With rMS-RPBEl, we obtain for Nb2Mn in No. 139 a computed band gap Eg of 0.0 eV.
Calculations on FeSi in P63/mmc (started as NiAs type) with LDA yield a computed band gap Eg of 0.0 eV. In experiments on FeSi (ε, B20, P213), the band gap is 0.06 eV.
With PBEsol+DMFT, we obtain for MnFe2Co4Pt2 in No. 156 (-1% biaxial strain parallel to (0001)) a computed band gap Eg of 0.0 eV.
Calculations on Ga2AlAs2Sb in No. 156 with r2SCAN yield a computed band gap Eg of 0.0 eV.
Calculations on C4HN5 in No. 14 ((010) biaxial strain, ε∥ = +2.4%, ε⊥ = 0) with DD-r2SCANH yield a computed band gap Eg of 7.2 eV.
Calculations on TiVO3 in No. 161 with ωB97X yield a computed band gap Eg of 5.5 eV.
Calculations on CsKCu2C4 in No. 123 (+1.5% biaxial strain parallel to (001)) with r2SCAN yield a computed band gap Eg of 1.9 eV.
With evGW0@r2SCAN, we obtain for B-Ta2O5 in No. 15 (+1.5% biaxial strain parallel to (001)) a computed band gap Eg of 4.8 eV. When unstrained Ta2O5 (phase not stated) is measured, the band gap is 4.2 eV (300 K).
Calculations on MgV2O4 in No. 141 with N12 yield a computed band gap Eg of 0.0 eV.
Calculations on CdHg2ZnTe4 in No. 160 (in the MgHg2ZnTe4 lattice) with GW (G0W0@r2SCAN) yield a computed band gap Eg of 0.7 eV.
With PBEsol, we obtain for KNaCu2S2 in Cm (remark: doubtful: it relaxed to a cell whose proportions differ from the given one's by over 8%) a computed band gap Eg of 0.3 eV.
With r2SCAN, we obtain for Ti2CdI4 in No. 12 ((001) biaxial strain, ε∥ = +1.6%, ε⊥ = 0) a computed band gap Eg of 0.0 eV.
With r2SCAN, we obtain for V4AuAlB2 in No. 187 a computed band gap Eg of 0.0 eV.
Calculations on rock-salt CdTe (uniaxial strain ε = +1.6% along [001]) with HSE06 yield a computed band gap Eg of 0.0 eV. As measured, unstrained CdTe (F-43m) has a band gap of 1.5 eV (bulk).
With HSE06+D3, we obtain for C5FeO5 in No. 15 (-1.2% biaxial strain parallel to (100)) a computed band gap Eg of 4.9 eV.
With vdW-DF2, we obtain for SnCd2STe2 in No. 44 a computed band gap Eg of 0.0 eV.
With MS2, we obtain for CdGa2Te4 in No. 111 a computed band gap Eg of 0.9 eV.
With PBEsol, we obtain for Cd4Mg3ZnS2Te6 in No. 8 a computed band gap Eg of 0.9 eV.
With PBEsol+SOC, we obtain for ZrRh2Ga in Fm-3m a computed band gap Eg of 0.0 eV.
Calculations on La2BiAs in P4/mmm (at 1 GPa) with r2SCAN+rVV10 yield a computed band gap Eg of 0.0 eV.
With HSE06, we obtain for Pb2TiO4 in No. 139 (under 3 GPa) a computed band gap Eg of 2.4 eV.
With AM05, we obtain for CoPt7 in I4/mmm (+1.6% biaxial strain in the (001) plane) a computed band gap Eg of 0.0 eV.
Calculations on CaLa2PbO6 in No. 148 (in the CaLa2GeO6 lattice) with HSE06 yield a computed band gap Eg of 5.4 eV.
Calculations on Ag5InF8 in No. 12 with HSE06 yield a computed band gap Eg of 2.3 eV.
With PBEsol, we obtain for Ti3Zr3VBi2 in No. 189 a computed band gap Eg of 0.0 eV.
Calculations on UReB3 in No. 194 (uniaxial strain ε = +0.8% along [11-20]) with PBEsol yield a computed band gap Eg of 0.0 eV.
With DD-r2SCANH, we obtain for Ga2SbP in No. 26 a computed band gap Eg of 0.9 eV.
With HSE06, we obtain for LaHO2 in No. 11 (in the TbHO2 lattice) a computed band gap Eg of 5.6 eV.
Calculations on Na2Ba2UO2S4 in No. 2 (+1.5% biaxial strain parallel to (001)) with PBEsol yield a computed band gap Eg of 1.3 eV.
With r2SCAN, we obtain for VWRu2Ni4Si10 in C2 a computed band gap Eg of 0.0 eV.
With v2-sregTM, we obtain for RaSr2PdO5 in Immm (-0.8% uniaxial strain along [010]) a computed band gap Eg of 0.0 eV.
With HSE06, we obtain for Cu2GaAsSe4 in No. 82 a computed band gap Eg of 1.2 eV.